Calculated properties

[HSE06 on r2SCAN geometries] amorphous oxide with a metal composition of In:Ga:Zn = 1:3:2, O atom (bonded to 2 In and 1 Ga; 2.63 Å from the defect) at an O vacancy (charge +2; the missing O was bonded to 2 Ga; nearest metals Ga at 1.6 Å, Ga at 2.7 Å, Zn at 2.8 Å, Ga at 3.1 Å and In at 3.5 Å) (remark: such values missed their lab check; a learned potential made the glass; includes a lasting rearrangement of the glass): NQCC C_Q for ¹⁷O = 5.66 MHz
[PBEsol on HSE06 geometries] wurtzite AlN, Zr_Al-Zr_Al complex, charge +1, spin 1/2, about Cs symmetry, nucleus: Zr with 4 N at 2.04 to 2.09 Å, part of the defect and with the most spin, mean of 2 alike (remark: hardly checked against measurements for such a metal; the orbital term is left out, and may be large; the isotropic part lacks core polarization): axial hyperfine parameter b of ⁹¹Zr (defined by A∥ = a + 2b) = -23.9 MHz
[RPBE//r2SCAN+rVV10] (101)-oriented alpha-cristobalite SiO2 with a silanol number of 4.9 OH/nm2 (all single silanols), reaction Sn-O-H* + Ti(OMe)4 → Sn-O-Ti(OMe)3* + MeOH (next cycle's ligand exchange; following O-H* + SnCl4 → O-SnCl3* + HCl and then O-SnCl3* + H2O → O-SnCl2(OH)* + HCl and then O-SnCl2(OH)* + H2O → O-SnCl(OH)2* + HCl and then O-SnCl(OH)2* + H2O → O-Sn(OH)3* + HCl; the grafted Sn is bonded to one O and one OH of the surface), cell area 1.63 nm² (remark: r2SCAN+rVV10 missed its lab check on barriers; a lower path may exist; other bonds change too; the starting surface has a lower form): energy barrier relative to the adsorbed reactants = 0.78 eV, TS energy relative to isolated reactants = 0.40 eV, back-reaction barrier from the surface-bound products = 0.20 eV, overall activation energy (maximum energy increase from any state to any later state, including desorption) = 0.78 eV
[rev-vdW-DF2] reaction Ru(CH2CHCH2)2(cod)* → Ru(CH2CHCH2)2* + cod* on Ru(0001) precovered with 7.5 O per nm², 1.59 nm² cell, cod: 1,5-cyclooctadiene (remark: this method missed its lab check on clean surfaces' barriers): reaction barrier measured from the adsorbed reactant = 1.72 eV, apparent activation barrier, referenced to the gas-phase reactant = 0.22 eV